Simulation summary

Y3InO6 in R-3, at 600 K; r2SCAN; 50% thermal conductivity accumulation frequency: 63 cm^-1; 90% thermal conductivity accumulation frequency: 165 cm^-1
CuPN2 in I-42d, at 300 K; r2SCAN; 50% thermal conductivity accumulation frequency: 51 cm^-1; 90% thermal conductivity accumulation frequency: 276 cm^-1
orthorhombic Sr3Fe2O5 in Immm, orthorhombic, T = 600 K; r²SCAN+U; 50% thermal conductivity accumulation frequency: 76 cm^-1; 90% thermal conductivity accumulation frequency: 261 cm^-1
monoclinic Rb3FeS3 in P2_1/c, monoclinic, T = 300 K; r²SCAN+rVV10; 50% thermal conductivity accumulation frequency: 25 cm^-1; 90% thermal conductivity accumulation frequency: 92 cm^-1
tetragonal CoMnCrO4 in P4_122, tetragonal, T = 600 K; r²SCAN+U; 50% thermal conductivity accumulation frequency: 84 cm^-1; 90% thermal conductivity accumulation frequency: 253 cm^-1
orthorhombic Gd7LuO12 in I2_12_12_1, orthorhombic, T = 600 K; r2SCAN; 50% thermal conductivity accumulation frequency: 46 cm^-1; 90% thermal conductivity accumulation frequency: 106 cm^-1
SrBON in P21/c, at 600 K; r2SCAN; 50% thermal conductivity accumulation frequency: 55 cm^-1; 90% thermal conductivity accumulation frequency: 166 cm^-1
rhombohedral CuPt3O8 in R-3m, rhombohedral, T = 600 K; r²SCAN+rVV10; 50% thermal conductivity accumulation frequency: 72 cm^-1; 90% thermal conductivity accumulation frequency: 190 cm^-1